Calculated properties

gas-phase silylation Rh(Me-amd)(CO)2 + SiH4 → Rh(SiH3)(CO)2 + HMe-amd, HMe-amd: N,N'-dimethylacetamidine, Me-amd: N,N'-dimethylacetamidinate by PW6B95-D3(BJ)//ωB97X-D3(BJ) (remark: not checked against measurements; DFT didn't confirm the whole path; the saddle lies below the separated products; part of the path wasn't followed, so the barrier may be higher) => activation enthalpy ΔH‡ at 298 K relative to separated reactants (singlet pathway) 63.1 kJ mol⁻¹
interstitial Zn in amorphous HfO2, most stable site in each amorphous cell, cell-averaged by PBEsol on r2SCAN geometries (remark: not checked against measurements; a learned potential made the glass; charge or spin leaves the guest in some cells; a charge between them is left out, as it didn't stay on the guest) => (+2/0) transition level above the valence band 2.86 eV
perovskite SrZrO3 with 1 Zr replaced by Nb and 1 O by N in a supercell of 8 formula units, lowest-energy configuration found, zero stress, space group P1, pseudocubic axes a ≤ b ≤ c, single-domain response at 0 K and constant strain by LDA (remark: the same calculation in r2SCAN+rVV10 missed its lab check; the cell is polar, so this may be a frozen ferroelectric's response) => lowest principal static k-value 32.3, intermediate principal static dielectric constant 36.2, largest eigenvalue of the static dielectric tensor 40.8
gas-phase dissociative ionization e⁻ + SbPhCl2 → SbPhCl + Cl⁺ + 2 e⁻ by CCSD(T)//ωB97X-D3(BJ) (remark: not checked against measurements) => thermodynamic threshold (T = 0 K) 16.26 eV
H loss from cyclic C(CHCH3)CHCHCHCH* to cyclic C(CHCH2)CHCHCHCH* and adsorbed H on Al-terminated Ni2Al3(10-11) by r2SCAN+rVV10//rev-vdW-DF2 (remark: the same calculation in rev-vdW-DF2 missed its lab check) => activation barrier relative to the adsorbed reactant 1.41 eV, transition-state energy referenced to the vapor-phase reactant -1.67 eV
Si2Ti in Fddd, No. 70, free-standing 1.24 nm thick (010) film, shortest axis: a, longest axis: c, atomic layers: 18, termination: Si on both faces (cut 0.72 Å above the next Ti layer), top-face adsorbate: ordered Cl, coverage: 4.9 atoms/nm², temperature: 300 K, transport direction: [100] by RPBE on rescaled r2SCAN geometries (remark: not checked against measurements) => ballistic electrical conductance per unit transverse length 7.23 G₀/nm, Sharvin conductance per unit area 0.449 ×10¹⁵ S/m², bulk-normalized ballistic conductance per area 0.679, bulk-normalized conductivity (CRTA, same τ as bulk) 0.459, ballistic conductance normalised by that of the bare film for the same transport direction 0.784
the reaction SiH3Cl* → SiH3* + Cl* on Si-terminated CoSi2(111) precovered with 1.8 PF3 per nm², 1.12 nm² cell by RPBE//rev-vdW-DF2 (remark: the reactant is unbound in this method, so this means little) => activation barrier relative to the adsorbed reactant 0.95 eV
amorphous In-Ga oxide (In:Ga = 3:1), O atom (bonded to 3 In; 2.55 Å from the defect) at an O vacancy holding two H (charge +2; as one H on metal and a hydroxyl; the missing O was bonded to 3 In and 1 Ga; nearest metals In at 2.1 Å, Ga at 2.2 Å, In at 2.2 Å, In at 2.5 Å and In at 3.4 Å) by r²SCAN (remark: such values missed their lab check; a learned potential made the glass) => C_Q(¹⁷O) 5.89 MHz, electric-field-gradient (EFG) asymmetry η 0.45
V in Im-3m, cleavage on the (100) plane, cut between atomic planes 1.49 Å apart by r2SCAN+rVV10 on r2SCAN geometries (remark: not checked against measurements; r2SCAN probably overstates the clean faces' magnetism) => ideal work of separation to form two surfaces relaxed with (1×1) periodicity 5.64 J m-2, unrelaxed work of separation (both surfaces combined) 5.82 J m-2, critical stress σc for rigid cleavage, estimated at the r²SCAN peak-stress opening 27.8 GPa
clean anatase TiO2(101), F atom (bonded to B, and to Ti of the surface) of intact adsorbed BF3, adsorbed at an areal density of 0.86/nm² by PBEsol ΔSCF on r2SCAN+rVV10 geometries (remark: not checked against measurements) => ΔBE(F 1s) vs. F bonded to B in BF3(g) -3.84 eV
NbB2 in P6/mmm, Pd migration by the vacancy mechanism, on Nb's site, paired with a vacancy of Nb by RPBE on r2SCAN geometries (remark: not checked against measurements) => solute–vacancy binding energy (positive = attractive) 0.13 eV
the gas-phase oxygen transfer MoCp(CO)(NO) + N2O → MoOCp(CO)(NO) + N2 by ωB97X-V => Hirshfeld stockholder charge of the first reactant's molybdenum atom 0.43 e